First-principles data

Compound; Space group; Method; net magnetization [Bohr magnetons per atom]
trigonal Sr7Ge2Te2S7; P3m1; DFT-r2SCAN; 0.00